crystal; symmetry; case; theory; mean distance from C to 2 O neighbours (for the defect's C) [Å]
hafnium oxide; Pca21; Ta-on-Hf substitution adjacent to a C-on-O substitution, charge state +3, 3-fold coordinated O site, C1 symmetry; RPBE at r2SCAN's lattice; 1.508